Calculated properties

surface reaction BH₃_ads → BH₂_ads + H_ads on single-crystal Rh(100); rev-vdW-DF2; r(B···H) of the scissile bond in the transition structure: 1.75 Å; ν_imag of the transition state (magnitude, slab frozen): 459 1/cm; total net Bader charge of the adsorbed species in the TS geometry: 0.01 e; ΔE_ZPE‡ for the forward reaction: -0.06 eV